Simulation summary

Task: estimate the HSE06 on r2SCAN geometries result for an H atom (of a hydroxyl; nearest O at 0.998 and 1.67 Å; its O has Ga at 1.85 Å (which has 4 O), In at 2.15 Å (3 O)) at interstitial H (charge -1; as a hydroxyl; nearest metals Ga at 2.5 Å, Zn at 2.5 Å, In at 2.7 Å, Zn at 3.0 Å and In at 3.1 Å) in amorphous InGaZnO4 of low density (5.24 g/cm³) (remark: such values missed their lab check, which had only other elements; a learned potential made the glass; it may ionize in a larger cell; metals trap two of the electrons, and in HSE06 such forms are almost never as stable as charge +1; includes a lasting rearrangement of the glass).
Answer: nuclear quadrupole coupling constant C_Q of ²H 0.197 MHz and electric-field-gradient (EFG) asymmetry η 0.13